compound & space group & functional & γ$_{surf}$ [J/m2] \\
\hline
cubic ScCu$_{2}$Al(1 0 0) & Fm$\bar{3}$m & r2SCAN+rVV10 & 2.06 \\